First-principles data

HSE06 on r²SCAN geometries predicts that an O atom (bonded to 2 In, 1 Ga and 1 Zn; 3.10 Å from the defect) at an O vacancy holding one H (charge +1; as H on metal; the missing O was bonded to 2 In and 2 Ga; nearest metals Ga at 1.9 Å, In at 2.3 Å, Ga at 2.5 Å, In at 2.8 Å and Ga at 3.6 Å) in amorphous In-Ga-Zn oxide (In:Ga:Zn = 2:3:1) (remark: such values missed their lab check; a learned potential made the glass) has a quadrupole coupling C_Q of ¹⁷O of -2.34 MHz.